At the rev-vdW-DF2 level, an adlayer of NH2 on Rh(211) (1.07 nm² cell) (remark: the surface itself rearranges) shows a work function Φ at 15.0 nm⁻² of 3.30 eV and a layer-averaged Bader charge of the adsorbates at a surface density of 15.0 nm⁻² of -0.30 e.
At the r2SCAN+rVV10 level, a pseudomorphic Ru film on monolayer MoS₂ (1 ML coverage) shows a Φ of 4.87 eV, a shortest interfacial bond length to substrate S of 2.28 angstrom, a QTAIM (Bader) charge per atom of the first layer of 0.23 e, an abs(μ_spin) per atom (Hirshfeld, top layer) of 1.25 μB and a top-layer d-band center, εd − EF of -1.40 eV.
According to PBEsol on rescaled r2SCAN geometries, a free-standing [110] NW (diameter 0.48 nm) of cubic RuSi (Pm3̄m) (6 atoms/cell, cell formula Ru₃Si₃) (remark: this method missed its lab check on elements' work functions; counted from a Fermi level inside its gap) has a work function Φ of 4.47 eV.
According to rev-vdW-DF2//r2SCAN+rVV10, O adsorbed on clean RuAl(110), coverage 1.0 nm⁻² (cell area 1.00 nm²) (remark: r2SCAN+rVV10 missed its lab check on level shifts; r2SCAN+rVV10's magnetism here may be an artefact) has a work function Φ of 5.06 eV and a Φ(modified) − Φ(unmodified) of 0.13 eV.
According to RPBE//r2SCAN+rVV10, initially bare Ir(100), after adsorbing 6.8 H per nm² (1.18 nm² cell) (remark: r2SCAN+rVV10 missed its lab check on level shifts) has a work function Φ of 5.37 eV and a Φ(modified) − Φ(unmodified) of -0.03 eV.
At the r2SCAN+rVV10 level, an Mo(100) substrate with a pseudomorphic Al coating (θ = 2 ML) (remark: the slab's magnetism may be an artefact) shows a Φ of 4.30 eV, a shortest interfacial bond length to substrate Mo of 2.67 angstrom, a QTAIM (Bader) charge per atom of the first layer of 0.79 e and an abs(μ_spin) per atom (Hirshfeld, top layer) of 0.01 μB.
At the RPBE on rescaled r2SCAN geometries level, a free-standing 0.42 nm thick (110) film of Al (Fm-3m) (3 atomic layers) (remark: this method missed its lab check on elements' work functions) shows a work function Φ of 4.18 eV.
According to rev-vdW-DF2, Ni(111) slab with a CH adsorbate layer (A = 0.85 nm²) has a work function Φ at 14.2 nm⁻² of 3.61 eV, a layer-averaged Bader charge of the adsorbates at a surface density of 14.2 nm⁻² of -0.33 e, a work function Φ at 15.3 nm⁻² of 3.49 eV, a layer-averaged Bader charge of the adsorbates at a surface density of 15.3 nm⁻² of -0.32 e, a work function Φ at 16.5 nm⁻² of 3.31 eV and a layer-averaged Bader charge of the adsorbates at a surface density of 16.5 nm⁻² of -0.31 e.
According to rev-vdW-DF2, an adlayer of Me-amd on Al/Ni-terminated NiAl(110) (1.64 nm² cell, Me-amd: N,N'-dimethylacetamidinate) (remark: the surface itself rearranges; at best metastable in rev-vdW-DF2; a forced packing, past saturation) has a work function Φ at 4.9 nm⁻² of 2.66 eV and a layer-averaged Bader charge of the adsorbates at a surface density of 4.9 nm⁻² of -0.81 e.
According to RPBE on rescaled r2SCAN geometries, a free-standing [0001] NW (diameter 0.62 nm) of hexagonal NTa (P6̄m2) (8 atoms/cell, cell formula Ta₄N₄) (remark: this method missed its lab check on elements' work functions; partly reconstructed from the ideal cut) has a work function Φ of 3.61 eV.
According to RPBE on rescaled r2SCAN geometries, an isolated 1.07 nm thick (0001) slab of hexagonal Ru (P6₃/mmc) (slab of 5 atomic layers, ordered H adlayer (7.9 atoms/nm²) on the top surface) (remark: this method missed its lab check on elements' work functions) has a (Φ_top + Φ_bottom)/2 of 4.82 eV.
At the PBEsol on rescaled r2SCAN geometries level, an isolated 1.23 nm thick (111) slab of cubic CoSi₂ (Fm3̄m) (slab of 12 atomic layers cleaved to leave Si 0.77 Å above the underlying Co plane on each face, upper face carrying an ordered array of 8.2 H adatoms per nm²) (remark: this method missed its lab check on elements' work functions) shows a (Φ_top + Φ_bottom)/2 of 4.67 eV.